Within RPBE on rescaled r²SCAN geometries, cleavage through a sheet of Cu on Ti sites in the (100) plane of TiN (Fm-3m) (2.79 Cu per nm² or 1 per 4 primitive cells of the plane, neutral cell, cut between atomic planes 2.12 Å apart, with Ti and N outermost on both sides) (remark: not checked against measurements) is found to have a change in relaxed cleavage energy per copper atom (energy of segregation from the crystal to the cleaved surface, negative means embrittlement) of -0.53 eV, a relative shift of the relaxed separation work from the pure-crystal value of -11.4 % and a relaxed W_sep (total for the two surfaces) of 1.811 J/m^2.